SrMg<sub>2</sub>F<sub>6</sub> in P-31m, trigonal / r²SCAN shifted to the HSE06 gap / direct-transition absorption onset at α = 1 × 10⁴ cm⁻¹: 9.50 eV / theoretical E<sub>onset</sub> − E<sub>g</sub>: 0.12 eV / direct-transition absorption onset at α = 10 × 10⁴ cm⁻¹: 9.91 eV / optical absorption coefficient for vertical transitions at a wavelength of 589 nm: 0.00 per μm / theoretical maximum power conversion efficiency of a 0.5 μm thick solar cell from direct absorption: 0.0 %
C<sub>13</sub>H<sub>16</sub>I<sub>2</sub>N<sub>4</sub>O in P-1, triclinic / r²SCAN+rVV10 shifted to the HSE06 gap / direct-transition absorption onset at α = 1 × 10⁴ cm⁻¹: 2.80 eV / theoretical E<sub>onset</sub> − E<sub>g</sub>: 0.05 eV / direct-transition absorption onset at α = 10 × 10⁴ cm⁻¹: 3.11 eV / optical absorption coefficient for vertical transitions at a wavelength of 589 nm: 0.00 per μm / theoretical maximum power conversion efficiency of a 0.5 μm thick solar cell from direct absorption: 6.9 %
C<sub>7</sub>H<sub>8</sub>FNO<sub>2</sub>S in P2<sub>1</sub>/c, monoclinic / r²SCAN+rVV10 shifted to the HSE06 gap / direct-transition absorption onset at α = 1 × 10⁴ cm⁻¹: 4.91 eV / theoretical E<sub>onset</sub> − E<sub>g</sub>: 0.07 eV / direct-transition absorption onset at α = 10 × 10⁴ cm⁻¹: 5.13 eV / optical absorption coefficient for vertical transitions at a wavelength of 589 nm: 0.00 per μm / theoretical maximum power conversion efficiency of a 0.5 μm thick solar cell from direct absorption: 0.0 %
CsRbFeBr<sub>4</sub> in P-1, triclinic / r²SCAN+U+rVV10 shifted to the HSE06 gap / direct-transition absorption onset at α = 1 × 10⁴ cm⁻¹: 3.80 eV / theoretical E<sub>onset</sub> − E<sub>g</sub>: 0.23 eV / direct-transition absorption onset at α = 10 × 10⁴ cm⁻¹: 4.89 eV / optical absorption coefficient for vertical transitions at a wavelength of 589 nm: 0.00 per μm / theoretical maximum power conversion efficiency of a 0.5 μm thick solar cell from direct absorption: 0.3 %
alpha-Bi<sub>2</sub>Sn<sub>2</sub>O<sub>7</sub> in Cc, monoclinic / r²SCAN shifted to the HSE06 gap / direct-transition absorption onset at α = 1 × 10⁴ cm⁻¹: 4.07 eV / theoretical E<sub>onset</sub> − E<sub>g</sub>: 0.32 eV / direct-transition absorption onset at α = 10 × 10⁴ cm⁻¹: 4.39 eV / optical absorption coefficient for vertical transitions at a wavelength of 589 nm: 0.00 per μm / theoretical maximum power conversion efficiency of a 0.5 μm thick solar cell from direct absorption: 0.1 %
KPbLaBr6 in P-31c / r²SCAN shifted to the HSE06 gap + spin-orbit coupling / direct-transition absorption onset at α = 1 × 10⁴ cm⁻¹: 4.85 eV / theoretical E<sub>onset</sub> − E<sub>g</sub>: 0.07 eV / direct-transition absorption onset at α = 10 × 10⁴ cm⁻¹: 4.85 eV / optical absorption coefficient for vertical transitions at a wavelength of 589 nm: 0.00 per μm / theoretical maximum power conversion efficiency of a 0.5 μm thick solar cell from direct absorption: 0.0 %
Yb<sub>2</sub>Cu<sub>3</sub>(TeO<sub>3</sub>)<sub>4</sub>Cl<sub>4</sub> in P-1, triclinic / r²SCAN+rVV10 shifted to the HSE06 gap / direct-transition absorption onset at α = 1 × 10⁴ cm⁻¹: 3.41 eV / theoretical E<sub>onset</sub> − E<sub>g</sub>: 0.02 eV / direct-transition absorption onset at α = 10 × 10⁴ cm⁻¹: 3.46 eV / optical absorption coefficient for vertical transitions at a wavelength of 589 nm: 0.00 per μm / theoretical maximum power conversion efficiency of a 0.5 μm thick solar cell from direct absorption: 1.7 %
RbPaNpO<sub>6</sub> in Imma, orthorhombic / r²SCAN shifted to the HSE06 gap / direct-transition absorption onset at α = 1 × 10⁴ cm⁻¹: 4.39 eV / theoretical E<sub>onset</sub> − E<sub>g</sub>: 0.62 eV / direct-transition absorption onset at α = 10 × 10⁴ cm⁻¹: 4.52 eV / optical absorption coefficient for vertical transitions at a wavelength of 589 nm: 0.00 per μm / theoretical maximum power conversion efficiency of a 0.5 μm thick solar cell from direct absorption: 0.0 %
LaSnF<sub>7</sub> in P2<sub>1</sub>/c, monoclinic / r²SCAN shifted to the HSE06 gap / direct-transition absorption onset at α = 1 × 10⁴ cm⁻¹: 8.02 eV / theoretical E<sub>onset</sub> − E<sub>g</sub>: 0.18 eV / direct-transition absorption onset at α = 10 × 10⁴ cm⁻¹: 8.70 eV / optical absorption coefficient for vertical transitions at a wavelength of 589 nm: 0.00 per μm / theoretical maximum power conversion efficiency of a 0.5 μm thick solar cell from direct absorption: 0.0 %
CsTlMnBr4 in P21/m, no. 11 / r²SCAN+U+rVV10 shifted to the HSE06 gap / direct-transition absorption onset at α = 1 × 10⁴ cm⁻¹: 4.48 eV / theoretical E<sub>onset</sub> − E<sub>g</sub>: 0.12 eV / direct-transition absorption onset at α = 10 × 10⁴ cm⁻¹: 4.94 eV / optical absorption coefficient for vertical transitions at a wavelength of 589 nm: 0.00 per μm / theoretical maximum power conversion efficiency of a 0.5 μm thick solar cell from direct absorption: 0.0 %
Na<sub>2</sub>Ca<sub>3</sub>Ta<sub>2</sub>O<sub>9</sub> in R32, rhombohedral / r²SCAN shifted to the HSE06 gap / direct-transition absorption onset at α = 1 × 10⁴ cm⁻¹: 5.51 eV / theoretical E<sub>onset</sub> − E<sub>g</sub>: 0.27 eV / direct-transition absorption onset at α = 10 × 10⁴ cm⁻¹: 5.91 eV / optical absorption coefficient for vertical transitions at a wavelength of 589 nm: 0.00 per μm / theoretical maximum power conversion efficiency of a 0.5 μm thick solar cell from direct absorption: 0.0 %
Cs<sub>2</sub>NaMnF<sub>6</sub> in I4/mmm, tetragonal / r²SCAN+U shifted to the HSE06 gap / direct-transition absorption onset at α = 1 × 10⁴ cm⁻¹: 3.64 eV / theoretical E<sub>onset</sub> − E<sub>g</sub>: 0.08 eV / direct-transition absorption onset at α = 10 × 10⁴ cm⁻¹: 6.78 eV / optical absorption coefficient for vertical transitions at a wavelength of 589 nm: 0.00 per μm / theoretical maximum power conversion efficiency of a 0.5 μm thick solar cell from direct absorption: 0.5 %
SiBr<sub>2</sub>F<sub>10</sub> in P2<sub>1</sub>/c, monoclinic / r²SCAN+rVV10 shifted to the HSE06 gap / direct-transition absorption onset at α = 1 × 10⁴ cm⁻¹: 5.31 eV / theoretical E<sub>onset</sub> − E<sub>g</sub>: 0.28 eV / direct-transition absorption onset at α = 10 × 10⁴ cm⁻¹: 6.20 eV / optical absorption coefficient for vertical transitions at a wavelength of 589 nm: 0.00 per μm / theoretical maximum power conversion efficiency of a 0.5 μm thick solar cell from direct absorption: 0.0 %
Rb<sub>2</sub>MgH<sub>4</sub> in Pnma, orthorhombic / r²SCAN shifted to the HSE06 gap / direct-transition absorption onset at α = 1 × 10⁴ cm⁻¹: 5.15 eV / theoretical E<sub>onset</sub> − E<sub>g</sub>: 0.18 eV / direct-transition absorption onset at α = 10 × 10⁴ cm⁻¹: 5.39 eV / optical absorption coefficient for vertical transitions at a wavelength of 589 nm: 0.00 per μm / theoretical maximum power conversion efficiency of a 0.5 μm thick solar cell from direct absorption: 0.0 %
TlCdAsCl<sub>6</sub> in P312, trigonal / r²SCAN+rVV10 shifted to the HSE06 gap / direct-transition absorption onset at α = 1 × 10⁴ cm⁻¹: 3.94 eV / theoretical E<sub>onset</sub> − E<sub>g</sub>: 0.30 eV / direct-transition absorption onset at α = 10 × 10⁴ cm⁻¹: 4.08 eV / optical absorption coefficient for vertical transitions at a wavelength of 589 nm: 0.00 per μm / theoretical maximum power conversion efficiency of a 0.5 μm thick solar cell from direct absorption: 0.0 %
CaAgTaS<sub>4</sub> in Cmcm, orthorhombic / r²SCAN+rVV10 shifted to the HSE06 gap / direct-transition absorption onset at α = 1 × 10⁴ cm⁻¹: 2.94 eV / theoretical E<sub>onset</sub> − E<sub>g</sub>: 0.18 eV / direct-transition absorption onset at α = 10 × 10⁴ cm⁻¹: 3.46 eV / optical absorption coefficient for vertical transitions at a wavelength of 589 nm: 0.00 per μm / theoretical maximum power conversion efficiency of a 0.5 μm thick solar cell from direct absorption: 4.9 %
KBiHgBr6 in P312 / r²SCAN+rVV10 shifted to the HSE06 gap / direct-transition absorption onset at α = 1 × 10⁴ cm⁻¹: 3.82 eV / theoretical E<sub>onset</sub> − E<sub>g</sub>: 0.49 eV / direct-transition absorption onset at α = 10 × 10⁴ cm⁻¹: 4.41 eV / optical absorption coefficient for vertical transitions at a wavelength of 589 nm: 0.00 per μm / theoretical maximum power conversion efficiency of a 0.5 μm thick solar cell from direct absorption: 0.3 %
Rb<sub>2</sub>KVCl<sub>6</sub> in C2/m, monoclinic / r²SCAN+U+rVV10 shifted to the HSE06 gap / direct-transition absorption onset at α = 1 × 10⁴ cm⁻¹: 3.21 eV / theoretical E<sub>onset</sub> − E<sub>g</sub>: 0.16 eV / direct-transition absorption onset at α = 10 × 10⁴ cm⁻¹: 4.73 eV / optical absorption coefficient for vertical transitions at a wavelength of 589 nm: 0.00 per μm / theoretical maximum power conversion efficiency of a 0.5 μm thick solar cell from direct absorption: 0.7 %
SiO2 in P21/c / r²SCAN shifted to the HSE06 gap / direct-transition absorption onset at α = 1 × 10⁴ cm⁻¹: 9.01 eV / theoretical E<sub>onset</sub> − E<sub>g</sub>: 1.46 eV / direct-transition absorption onset at α = 10 × 10⁴ cm⁻¹: 9.46 eV / optical absorption coefficient for vertical transitions at a wavelength of 589 nm: 0.00 per μm / theoretical maximum power conversion efficiency of a 0.5 μm thick solar cell from direct absorption: 0.0 %
GdAlCl6 in C2 / r²SCAN+rVV10 shifted to the HSE06 gap / direct-transition absorption onset at α = 1 × 10⁴ cm⁻¹: 5.74 eV / theoretical E<sub>onset</sub> − E<sub>g</sub>: 0.16 eV / direct-transition absorption onset at α = 10 × 10⁴ cm⁻¹: 6.66 eV / optical absorption coefficient for vertical transitions at a wavelength of 589 nm: 0.00 per μm / theoretical maximum power conversion efficiency of a 0.5 μm thick solar cell from direct absorption: 0.0 %
K2PbBr4 in Cmmm / r²SCAN+rVV10 shifted to the HSE06 gap / direct-transition absorption onset at α = 1 × 10⁴ cm⁻¹: 4.35 eV / theoretical E<sub>onset</sub> − E<sub>g</sub>: 0.26 eV / direct-transition absorption onset at α = 10 × 10⁴ cm⁻¹: 4.99 eV / optical absorption coefficient for vertical transitions at a wavelength of 589 nm: 0.00 per μm / theoretical maximum power conversion efficiency of a 0.5 μm thick solar cell from direct absorption: 0.0 %
Dy<sub>3</sub>Si<sub>3</sub>O<sub>10</sub>F in P2<sub>1</sub>/c, monoclinic / r²SCAN shifted to the HSE06 gap (remark: 4f levels left out) / direct-transition absorption onset at α = 1 × 10⁴ cm⁻¹: 7.53 eV / theoretical E<sub>onset</sub> − E<sub>g</sub>: 0.54 eV / direct-transition absorption onset at α = 10 × 10⁴ cm⁻¹: 8.02 eV / optical absorption coefficient for vertical transitions at a wavelength of 589 nm: 0.00 per μm / theoretical maximum power conversion efficiency of a 0.5 μm thick solar cell from direct absorption: 0.0 %
C7H5Br2NS in P21/c / r²SCAN+rVV10 shifted to the HSE06 gap / direct-transition absorption onset at α = 1 × 10⁴ cm⁻¹: 3.92 eV / theoretical E<sub>onset</sub> − E<sub>g</sub>: 0.11 eV / direct-transition absorption onset at α = 10 × 10⁴ cm⁻¹: 4.22 eV / optical absorption coefficient for vertical transitions at a wavelength of 589 nm: 0.00 per μm / theoretical maximum power conversion efficiency of a 0.5 μm thick solar cell from direct absorption: 0.1 %
AcVO<sub>4</sub> in I4<sub>1</sub>/amd, tetragonal / r²SCAN shifted to the HSE06 gap / direct-transition absorption onset at α = 1 × 10⁴ cm⁻¹: 4.94 eV / theoretical E<sub>onset</sub> − E<sub>g</sub>: 0.27 eV / direct-transition absorption onset at α = 10 × 10⁴ cm⁻¹: 5.32 eV / optical absorption coefficient for vertical transitions at a wavelength of 589 nm: 0.00 per μm / theoretical maximum power conversion efficiency of a 0.5 μm thick solar cell from direct absorption: 0.0 %